First-principles data

We ran HSE06 on monoclinic Er$_{4}$HgPb$_{4}$Se$_{11}$ [C2/m] (remark: 4f levels left out) and found that its calculated E$_{g}$ is 2.0 eV.

When tetragonal AuRbS$_{2}$ [P4/mbm] is calculated with HSE06, the calculated E$_{g}$ is 2.1 eV.

When orthorhombic B$_{4}$Rh$_{3}$Ru$_{2}$Sr$_{2}$ [Fmmm] is calculated with isotropic Eliashberg theory in r2SCAN, the isotropic Eliashberg T$_{c}$ (r2SCAN) is 2.5 K.

We ran r2SCAN+rVV10 on θ-Al$_{2}$Cu and found that its current spin polarization P (majority minus minority) is 0.0 %, its square root of the Fermi-surface average of v_F² is 11.30 10⁵ m/s, its lowest Drude plasma frequency in any crystal direction is 8.36 eV, its resistivity–mean free path product is 7.9 10⁻¹⁶ Ω m², its best-axis ρλ product is 7.0 10⁻¹⁶ Ω m² and its product of bulk resistivity and mean free path along the least favourable axis is 8.5 10⁻¹⁶ Ω m².

We ran r2SCAN on YInO3 [R-3] and found that its CBM effective mass is 0.40 m_0.

When tetragonal Au$_{4}$Cd [I4/m] is calculated with r2SCAN, the width of the photon-energy range with indefinite permittivity is 0.00 eV, the chroma in the L*a*b* color space is 25, the CIELAB lightness is 89, the a* is 8, the CIELAB b* is 24 and the lowest plasma energy E$_{p}$ over electric-field directions is 8.57 eV.

When orthorhombic Ca$_{3}$H$_{2}$Sn [Cmcm] is calculated with HSE06, the calculated E$_{g}$ is 0.6 eV.

We ran r2SCAN+rVV10 on monoclinic FO$_{2}$V [P2$_{1}$] and found that its volume per atom is 12 Å³ per atom.

When tetragonal AuPd$_{4}$Se$_{2}$Tl$_{3}$ [I4/mmm] is calculated with r2SCAN, the intrinsic resistivity at 300 K is 123 μΩ cm.

We ran r2SCAN+rVV10 on tetragonal Bi$_{2}$S$_{8}$Zn$_{5}$ [P$\bar{4}$m2] and found that its density is 5.04 g/cm^3, its formation energy ΔE$_{cp}$ relative to the most competing phases is 75 meV/atom and its cohesion energy is 3.27 eV atom⁻¹.

We ran r2SCAN on Na5AgBiAs [P-6m2] and found that its magnetic moment is 0.0 Bohr magnetons per atom.

We ran r2SCAN with independent particles and HSE06's gap, at long wavelengths on monoclinic F$_{6}$Hg$_{3}$Sn [C2/m] and found that its static birefringence Δn (IPA) is 0.671 and its long-wavelength refractive index (IPA) is 2.04.

When tetragonal NY$_{2}$ [I4$_{1}$/amd] is calculated with r2SCAN, the calculated E$_{g}$ is 0.0 eV.

We ran HSE06 on tetragonal As$_{4}$CdMgSi$_{2}$ [I$\bar{4}$] and found that its calculated E$_{g}$^dir is 1.87 eV.

We ran r2SCAN on monoclinic Li$_{2}$S$_{3}$Zr [C2/c] (remark: without LO-TO splitting) and found that its top zone-centre optical mode is 373 cm-1.

When monoclinic Br$_{2}$O$_{2}$W [Cc] is calculated with r2SCAN+rVV10, the formation enthalpy is -1.6 eV atom⁻¹. In the lab, Br2O2W (phase not stated) shows a formation enthalpy of -170.3 kcal/mol (298 K).